DFT results

Formula, Symmetry, Method, Remark, ΔEf [eV/atom]
MgScZn, P4/nmm, HSE06, -, -0.17
Al7As2Sb5, R3m, r2SCAN+rVV10, doubtful: it includes the strain energy of another functional's geometry, -0.30